Compound; Symmetry; System; Functional; Remark; Result
gaseous GaH2(NH2)⁻; -; doublet, anion of: amidodihydridogallium; ωB97X-D3(BJ); the ion is at best metastable; "Hirshfeld atomic charge of Ga -0.19 e; Hirshfeld charge on each terminal H atom bonded to the central Ga -0.22 e; Hirshfeld charge of the amido ligand -0.37 e; integrated spin density on the Ga atom (Hirshfeld partitioning) 0.78; Hirshfeld spin population on each terminal H atom bonded to the central Ga 0.06; spin population of the amido fragment from Hirshfeld analysis 0.10"
hydroxylated β-Ga2O3(010), with 5.8 terminal OH and 5.8 bridging OH per nm²; -; "C atom (in C6H6N; bonded to N and 2 C) of the adsorbed product of the step OH* + aniline → NHPh* + H2O, coverage 0.73 per nm²"; PBEsol ΔSCF on r2SCAN+rVV10 geometries; "not checked against measurements; the product may have lower forms"; C 1s core-level shift (CLS) referenced to C bonded to N and 2 C atoms in gas-phase PhNH2 -1.36 eV
aqueous acid attack by H3O⁺ on cluster-modeled SiCN (Si(CH3)(OH)2-NHSiH3) with hydrolytic Si-N bond rupture; -; with 3 extra explicit water molecules and 1 M etchant, via an associative route; B3LYP-D4/C-PCM; "this method missed its lab check; ωB97M-V's Si-N barriers are far below those from measured etch rates"; free energy rise between the two structures that determine the ωB97M-V barrier (25 °C) 51.9 kJ/mol
gas-phase dissociative electron attachment e⁻ + SiCl3(OMe) → SiCl2(OMe) + Cl⁻; -; -; CCSD(T)//ωB97X-D3(BJ); not checked against measurements; Eth (thermochemical, 0 K) 1.31 eV
4H-carborundum; -; Cl–H defect pair (Cl_C–H_i), 4H polytype, charge +1, spin 1/2, on the quasi-cubic site of C, about C1 symmetry, nucleus: C with 4 Si at 1.83 to 1.90 Å, 1.83 Å from the atom with the most spin; PBEsol on HSE06 geometries; -; "carbon-13 contact hyperfine coupling 32.0 MHz; dipolar ¹³C hyperfine coupling constant T (A∥ = a_iso + 2T) 1.51 MHz; N↑ − N↓ in the atom's Voronoi cell 0.030 electrons"
gaseous NiClBr⁻; -; doublet, anion of: bromochloronickel; ωB97X-D3(BJ); -; "Hirshfeld atomic charge of Ni -0.08 e; Hirshfeld atomic charge of Cl -0.46 e; Hirshfeld atomic charge of Br -0.46 e; integrated spin density on the Ni atom (Hirshfeld partitioning) 0.95; integrated spin density on the Cl atom (Hirshfeld partitioning) 0.03; integrated spin density on the Br atom (Hirshfeld partitioning) 0.02"
gaseous AlCl(PH3)⁺; -; doublet, cation of: chloro(phosphine)aluminium; ωB97X-D3(BJ); -; "ZPE correction 0.788 eV; ω_min (harmonic) 68 1/cm; highest harmonic frequency ω_max 2559 1/cm"
diffusion of the Si vacancy along the coincidence interface of Si-terminated CoSi2(111) with bcc Ta(110); -; domain matching at 5:8 surface unit cells, 24.7° twist, Ta carrying strains of 0.5% and -1.5%; r2SCAN meta-GGA; "this method missed its lab check; an idealized interface"; "migration energy along [-101] 2.25 eV; migration energy along [1-21] 2.25 eV; minimum migration barrier over directions, relative to the bulk value 0.33 eV; migration barrier in the easiest direction minus the bulk's, plus the segregation energy -1.22 eV"
reaction Ta((CH3)3CN)(N(CH3)2)3(g) + 3 AlH3(N(CH3)3)(g) → Al3Ta(s) + (CH3)3CNH2(g) + 3 N(CH3)3(g) + 3 CH3NCH2(g) + 5 H2(g); -; -; ωB97M-V with measured sublimation enthalpies and rev-vdW-DF2's formation energy of the solid; this method missed its lab check; reaction enthalpy ΔH at T = 298 K 2.78 eV
a-In–Ga–Zn–O with cation ratio In:Ga:Zn = 4:2:3; -; "O atom (bonded to 2 In and 2 Zn; 3.10 Å from the defect) at interstitial H (charge -1; as H on metal; nearest metals In at 1.7 Å, In at 2.1 Å, Zn at 2.9 Å, Ga at 3.0 Å and In at 3.1 Å)"; r2SCAN meta-GGA; "such values missed their lab check; a learned potential made the glass; usually not the lowest form at this charge"; "¹⁷O NMR quadrupolar coupling parameter C_Q 2.37 MHz; asymmetry ηQ of the quadrupole coupling tensor 0.63"
the reaction IrCl2* → IrCl* + Cl* on Si-terminated IrSi(011) (axes b < a < c); -; -; RPBE//rev-vdW-DF2; "the saddle has no imaginary mode on a rigid slab; the top lies below the separated reactants or products"; forward activation barrier from the adsorbed reactant -0.01 eV
wurtzite zinc monoxide; P6_3mc, #186; Si on the Zn site (Si_Zn), q = +2, C3v; PBEsol at r2SCAN's lattice; -; average Si–O bond length over 4 bonds to the defect Si 1.675 Å
Ag at the Σ11 (332)[1-10] symmetric tilt grain boundary in bcc Mo; -; substituting for Mo 3.8 Å from the boundary plane, one solute atom per 0.93 nm²; r2SCAN meta-GGA; this method missed its lab check; E_seg relative to a substitutional site in bulk Mo (negative if bound) -0.30 eV
a-In–Ga–Zn–O with cation ratio In:Ga:Zn = 1:1:2; -; O atom (bonded to 1 In and 2 Zn at 1.89 to 2.03 Å), quenched structure 5, no defects; LAK on r2SCAN geometries; "such values missed their lab check; a learned potential made the glass"; ¹⁷O NMR quadrupolar coupling parameter C_Q 3.96 MHz
amorphous ZrO2 sandwiched between TiN(001) electrodes with 5.2 additional O atoms/nm²; -; "N atom (bonded to 5 Ti at 1.98 to 2.44 Å; 2.7 Å from the defect's centre; in the electrode's outer plane) at interstitial O (1.9 Å into the amorphous ZrO2 from the electrode's outer plane) in a stack"; LAK ΔSCF on r2SCAN geometries; "atoms' shifts narrowly missed their lab check; one small model of the interface; includes a wider rearrangement of the stack"; "Fermi-level-referenced N 1s binding energy (calibrated with one measured line) 395.96 eV; N 1s core-level shift relative to the mean binding energy inside the defect-free electrode -1.26 eV"
F-substituted α-quartz SiO2(0001) (0.7 O nm⁻² removed from the clean siloxane surface, 2 F added per O removed); -; simulation cell with a 1.44 nm² cross-section parallel to the surface; r2SCAN+rVV10; -; broken back-bond count per simulation cell 0.0
clean Si(100) surface with the p(2×2) buckled-dimer reconstruction; -; recoil ejection of Si from the surface, kick 50° from the outward normal at a random open azimuth to the Si atom, which has 3 Si-Si bonds to the surface and is outermost, 1.18 nm² cell at 0 K, one trajectory after a recoil of 14.27 eV; r2SCAN molecular dynamics; -; "kinetic energy of the silicon atom's motion normal to the surface at 8.31 fs into the trajectory 5.49 eV; kinetic energy of the silicon atom's motion normal to the surface at 17.1 fs into the trajectory 4.59 eV; kinetic energy of the silicon atom's motion normal to the surface at 26.47 fs into the trajectory 3.47 eV; kinetic energy of the silicon atom's motion normal to the surface at 37.39 fs into the trajectory 2.44 eV; kinetic energy of the silicon atom's motion normal to the surface at 50.84 fs into the trajectory 1.57 eV; kinetic energy of the silicon atom's motion normal to the surface at 69.37 fs into the trajectory 0.70 eV"
low-density a-InGaZnO4 model with ρ = 5.53 g·cm⁻³; -; "In atom (bonded to 5 O; 3.47 Å from the defect) at interstitial H (charge -1; as H on metal; nearest metals Ga at 1.6 Å, Zn at 2.0 Å, Ga at 2.6 Å, Zn at 3.1 Å and In at 3.2 Å)"; r2SCAN meta-GGA; "such values missed their lab check, which had only other elements; a learned potential made the glass; usually not the lowest form at this charge"; "C_Q(¹¹⁵In) -210 MHz; asymmetry ηQ of the quadrupole coupling tensor 0.33"
divanadium phosphide (V2P); Pnma, #62; geometry optimized at the r²SCAN level, axis convention b < a < c; HSE06 hybrid DFT; -; "a-axis ρ₀λ figure of merit in the constant-mean-free-path approximation 11.1 ×10⁻¹⁶ Ω m²; product of bulk resistivity and electron mean free path for current along b, with constant mean free path 13.6 ×10⁻¹⁶ Ω m²; ρ₀λ product along c (constant mean free path approximation) 14.6 ×10⁻¹⁶ Ω m²; product of bulk resistivity and electron mean free path ρ0λ (constant λ, conductivity averaged over directions) 12.9 ×10⁻¹⁶ Ω m²"
gaseous SiMe2(OtBu)⁺; -; singlet, cation of: (tert-butoxo)dimethylsilicon; ωB97X-D3(BJ); -; ZPE correction 5.485 eV
RhSi; Pnma; jump of one host Si atom into a neighboring Si vacancy, 3.09 Å jump with fractional vector 0, -1, 0; RPBE + a wind-force scattering model; "the same calculation in r2SCAN missed its lab check; may be far off, as the crystal has few carriers; its sign is often wrong in transition metals; the jump passes through an intermediate minimum"; wind effective charge–resistivity product K for current along the hop direction (negative if the atom is pushed with the electrons) 93 uOhm cm
third transition state in the aqueous cleavage of the Si-O bond of Si(OSiH3)2F-OSiH3 (a cluster model of SiO2) by water; -; "3 further explicit waters, in pure water, associative path; at this point: H transfer"; ωB97M-V/SMD//B3LYP-D4; -; "WBI(Si–O_leaving) 0.46; IAO atomic charge at the Si centre 1.91 e; IAO charge on the leaving O -0.92 e"
a shorted capacitor of polar (Pca21) Hf0.5Zr0.5O2 (111) between Ru(0001) electrodes; -; 6 cation planes thick, ordered alloy, hcp Ru strained to fit the film, abrupt single-domain model, polarization counted from cubic fluorite, with 1/2 H added for each outermost cation at its top interface, polarized away from the top interface; PBEsol on r2SCAN+rVV10 geometries; the same calculation in HSE06 missed its lab check; "Φn (P pointing away from the interface) 1.60 eV; Schottky barrier for electrons ΦBn (P toward the contact) 1.74 eV; hole SBH at the interface on the tail side of the polarization vector 2.41 eV; p-type SBH (polarization into the interface) 2.27 eV"
gaseous Mn(allyl)2; -; name: bis(allyl)manganese; r2SCAN-D4//ωB97X-D3(BJ); a ground state's spin is unsure; sextet–quartet electronic energy gap, E(sextet) − E(quartet) 0.30 eV